DFT results

The reaction SiH3Cl(g) → SiH3* + Cl* (dissociative adsorption) at two neighbouring top atoms (bare Si and bare Si) on otherwise hydrogen-covered silicon (111) surface (1.15 nm² cell) was studied in HSE06-D3(BJ)//r2SCAN+rVV10 (remark: r2SCAN+rVV10 missed its lab check on barriers), where its activation energy from the adsorbed state equals 0.15 eV, its saddle-point energy relative to the separated reactants equals -0.26 eV, its Ea,rev equals 2.51 eV and its ΔE‡_overall, largest rise from any state to a subsequent one equals 0.15 eV.